First-principles data

## O interstitial at the asymmetric Σ75 (3 4̄ 0)/(2 1̄1 10) grain boundary in bcc Mo (52.2°), site 42 of 142, sorted from most to least stable with an ML potential, 0.67 solute atoms nm⁻²
r²SCAN results
remark: not checked against measurements
segregation energy from its most stable site in bulk Mo (negative if bound): -1.79 eV